DFT results

compound	space group	case	theory	remark	density of states within about 0.2 eV of the Fermi energy [states/eV per atom]
monoclinic Ag₈Sn₃(100)	C2/m	slab thickness = 9.1 Å	optB88-vdW	doubtful	0.367
orthorhombic BaTeSe(100)	Imm2	slab thickness = 8.7 Å	DFT-HSE06	-	0.189
TiNb2	I4/mmm	(101) surface, 12.4 Å film	DFT (LDA)	-	1.259
Au2SnBi	P-6m2	(11-20) surface, 4.5 Å film	DFT-HSE06	-	0.333